Simulation summary

r2SCAN+rVV10 predicts that substitutional potassium on the molybdenum site in 3R-molybdenum disulfide has a d_min(K–S), q = 0 of 2.61 Å, a magnitude of the K displacement from its lattice site for defect charge 0 of 0.89 Å, a d_min(K–S), q = -2 of 2.66 Å, a magnitude of the K displacement from its lattice site for defect charge -2 of 0.21 Å, a d_min(K–S), q = -3 of 2.67 Å and a magnitude of the K displacement from its lattice site for defect charge -3 of 0.03 Å.